Calculated properties

When Ti2SiGe (P2/m) (-1.2% uniaxial strain along [100]) is calculated with PBE, the density of states within about 0.2 eV of the Fermi level is 0.582 states/eV per atom, the mean Fermi velocity is 3.384 10⁵ m/s, the energy relative to the unstrained cell is 0.793 meV/atom and the uniaxial stress, positive in tension is -1.549 GPa.
When AgPbAs (P42/mmc) is calculated with PBEsol, the density of states within about 0.2 eV of the Fermi level is 0.263 states/eV per atom.
When Ga (Im-3m) is calculated with PBE, the density of states within about 0.2 eV of the Fermi level is 0.404 states/eV per atom and the mean Fermi velocity is 16.32 10⁵ m/s.
When Pb2C (Imm2, #44) (at 4 GPa) is calculated with WC, the density of states within about 0.2 eV of the Fermi level is 0.337 states/eV per atom.